First-principles data

r²SCAN run on SrZnS2O8 [R-3] finished: high-frequency relative permittivity = 2.83, ionic dielectric constant = 6.66, refractive index n = 1.68, double refraction = 0.019, normal-incidence reflectivity from ε_∞ = 0.065, electronic polarisability = 12.7 Å³ per formula unit
r2SCAN with spin–orbit coupling run on yavapaiite-type BaGeP2O8 [C2/m], electron carriers finished: thermoelectric power at 300 K and a carrier density of 1e+18 cm⁻³ = -438 μV/K, thermoelectric power at 300 K and a carrier density of 1e+19 cm⁻³ = -246 μV/K, thermoelectric power at 300 K and a carrier density of 1e+20 cm⁻³ = -92 μV/K, thermoelectric power at 300 K and a carrier density of 1e+21 cm⁻³ = -54 μV/K
r2SCAN and r2SCAN+rVV10 run on double perovskite TbNaCs2Cl6 finished: static dielectric constant = 7.5
r²SCAN run on AgCuAl2O4 [P-6m2] finished: heat capacity per unit mass at constant volume and 298 K = 0.493 J/(g K)
r2SCAN+U and HSE06 run on Ga2AlVO6 [C2/c] finished: high-frequency relative permittivity = 3.68, ionic dielectric constant = 6.23, refractive index n = 1.92, double refraction = 0.066, normal-incidence reflectivity from ε_∞ = 0.099, electronic polarisability = 11.6 Å³ per formula unit
r2SCAN with spin–orbit coupling run on BaSiAs2O8 [C2/m], electron carriers finished: thermoelectric power at 900 K and a carrier density of 1e+18 cm⁻³ = -545 μV/K, thermoelectric power at 900 K and a carrier density of 1e+19 cm⁻³ = -348 μV/K, thermoelectric power at 900 K and a carrier density of 1e+20 cm⁻³ = -165 μV/K
r2SCAN+U and HSE06 run on V2NbO6 [P1] finished: wavenumber ν̃ of the most intense IR line = 583 1/cm, integrated molar absorption coefficient of the strongest IR band = 2751 km/mol, total infrared intensity = 13256 km/mol, highest polar LO phonon frequency = 910 1/cm
r2SCAN+U run on VZnO3 [Cmcm] finished: √⟨u²⟩ per Cartesian component for Zn at 298 K = 0.085 Å, √⟨u²⟩ per Cartesian component for V at 298 K = 0.076 Å, √⟨u²⟩ per Cartesian component for O at 298 K = 0.109 Å